{"formula": "Hg4ZnS2Se3", "sg": "Imm2", "xc": "r2SCAN meta-GGA", "computed bandgap energy [eV]": 0.00}
{"formula": "Hf2NbAlC4", "sg": "Pmmm", "xc": "DFT-LDA", "atomic volume [Å³/atom]": 11.2}